Crystal; Space group; Theory; Remark; Energy of mixing from Fr3HF2 and Cs3HF2 in the P-3m1 structure [meV/atom]
CsF₂Fr₂H; No. 12; r2SCAN+D3(BJ)-ATM; doubtful: it includes the strain energy of another functional's geometry; 1.144
Cs₃F₄Fr₃H₂; No. 12; HISS; doubtful: it includes the strain energy of another functional's geometry; 1.466